Computed values

| formula | case | method | remark | quadrupole coupling C_Q of ¹⁷O [MHz] |
|---|---|---|---|---|
| amorphous InGaZnO4 of low density (4.75 g/cm³) | O atom (bonded to 2 In and 2 Zn; to 2 In and 1 Zn without the defect; 3.04 Å from the defect) at two interstitial H from a split H2 (charge 0; as one H on metal and a hydroxyl; the metals nearest to either H are Zn at 1.6 Å, Ga at 2.5 Å, Zn at 2.5 Å, Ga at 3.2 Å and In at 3.7 Å) | LAK on r2SCAN geometries | such values missed their lab check; a learned potential made the glass; the sign means little, as η is near 1 | -2.10 |